| Crystal | Symmetry | Method | Result |
|---|---|---|---|
| SrCd2F6 | P-31m | WC | elastic constant C33 62.44 GPa; elastic constant C44 34.95 GPa; highest zone-centre vibration of the computed cell 415.3 cm⁻¹; Poisson's ratio (Hill average) 0.357; longitudinal speed of sound in a polycrystal 4.511 km/s; transverse speed of sound in a polycrystal 2.129 km/s |
| Ba2S3Sr | P-3m1 | GGA-PBEsol | elastic constant C33 76.85 GPa; elastic constant C44 37.43 GPa; Poisson's ratio (Hill average) 0.257; longitudinal speed of sound in a polycrystal 4.514 km/s; transverse speed of sound in a polycrystal 2.583 km/s; elastic Debye temperature 274.7 K |
| ZrMo3CN3 | P3m1 | GGA-PBEsol | elastic constant C33 750.6 GPa; elastic constant C44 229.5 GPa; Poisson's ratio (Hill average) 0.228; longitudinal speed of sound in a polycrystal 8.560 km/s; transverse speed of sound in a polycrystal 5.082 km/s; elastic Debye temperature 766.8 K |
| HfAu6Ga | P4/mmm | GGA-PBEsol | elastic constant C33 160.1 GPa; elastic constant C44 34.13 GPa; Poisson's ratio (Hill average) 0.450; longitudinal speed of sound in a polycrystal 3.164 km/s; transverse speed of sound in a polycrystal 0.954 km/s; elastic Debye temperature 124.8 K |
| Mo2NiRu3 | P3m1 | GGA-PBEsol | elastic constant C33 524.9 GPa; elastic constant C44 125.4 GPa; Poisson's ratio (Hill average) 0.317; longitudinal speed of sound in a polycrystal 6.354 km/s; transverse speed of sound in a polycrystal 3.291 km/s; elastic Debye temperature 459.6 K |
| Al2PdSrZn | I4mm | HSE06 | elastic constant C33 98.21 GPa; elastic constant C44 37.36 GPa; Poisson's ratio (Hill average) 0.293; longitudinal speed of sound in a polycrystal 4.570 km/s; transverse speed of sound in a polycrystal 2.473 km/s; elastic Debye temperature 299.1 K |
| As2RhRuY | I-4m2 | GGA-PBEsol | elastic constant C33 210.9 GPa; elastic constant C44 40.53 GPa; Drude plasma energy (mean over directions) 4.044 eV; Drude plasma energy (in the basal plane) 3.359 eV; Drude plasma energy (along c) 5.148 eV; resistivity times mean free path, ρλ (mean over directions) 15.76 10⁻¹⁶ Ω m² |
| HfTiZn | P4/nmm | HSE06 | elastic constant C33 159.5 GPa; elastic constant C44 118.8 GPa; Poisson's ratio (Hill average) 0.254; longitudinal speed of sound in a polycrystal 4.777 km/s; transverse speed of sound in a polycrystal 2.745 km/s; elastic Debye temperature 345.9 K |
| CoHf5 | P4/mmm | GGA-PBEsol | elastic constant C33 160.1 GPa; elastic constant C44 60.18 GPa; Poisson's ratio (Hill average) 0.315; longitudinal speed of sound in a polycrystal 3.775 km/s; transverse speed of sound in a polycrystal 1.961 km/s; elastic Debye temperature 243.7 K |
| MoRuV6 | P4/mmm | GGA-PBEsol | elastic constant C33 380.8 GPa; elastic constant C44 54.58 GPa; Poisson's ratio (Hill average) 0.357; longitudinal speed of sound in a polycrystal 6.436 km/s; transverse speed of sound in a polycrystal 3.036 km/s; elastic Debye temperature 430.7 K |
| In2TaTi3 | P-3m1 | HSE06 | elastic constant C33 239.5 GPa; elastic constant C44 65.35 GPa; Poisson's ratio (Hill average) 0.310; longitudinal speed of sound in a polycrystal 4.960 km/s; transverse speed of sound in a polycrystal 2.602 km/s; elastic Debye temperature 329.5 K |
| B2C2Sr | I4/mcm | GGA-PBEsol | elastic constant C33 153.2 GPa; elastic constant C44 61.37 GPa; Poisson's ratio (Hill average) 0.210; longitudinal speed of sound in a polycrystal 8.309 km/s; transverse speed of sound in a polycrystal 5.034 km/s; elastic Debye temperature 731.6 K |